Calculated properties

[r²SCAN+rVV10//rev-vdW-DF2] SiHCH2CHCH2 adsorbed on Ni/Si-terminated NiSi(010) (axes b < a < c) (remark: the same calculation in rev-vdW-DF2 missed its lab check): formation energy (against CH4(g), SiH4(g) and H2(g)) = 0.71 eV
[PBEsol on rescaled r²SCAN geometries] Ti (titanium) [P63/mmc], isolated 0.93 nm thick (0001) slab, 4 atomic layers, 300 K, current along [1-100] (remark: not checked against measurements; the relaxation wasn't fully converged; functionals differ widely on its moments): ballistic conductance per width (Fermi level shifted by -0.2 eV) = 10.8 G₀/nm, ballistic conductance per width (Fermi level shifted by -0.1 eV) = 11.5 G₀/nm, ballistic conductance per width (Fermi level shifted by +0.1 eV) = 11.6 G₀/nm, ballistic conductance per width (Fermi level shifted by +0.2 eV) = 11.9 G₀/nm
[rev-vdW-DF2] SiH3N(CH3)2 adsorbed on Co/Si-terminated CoSi(100) precovered with 8.5 Cl per nm², 1.17 nm² cell (remark: the surface itself rearranges): C-N bond length within the adsorbate = 1.45 Å, N-Si bond length within the adsorbate = 1.74 Å, longest Si-H bond length within the adsorbate = 1.50 Å
[ωB97M-V//ωB97X-D3(BJ)] gas-phase dissociation YCl2(NHtBu) → YCl(NHtBu) + Cl (remark: not checked against measurements): bond dissociation energy at 0 K = 5.46 eV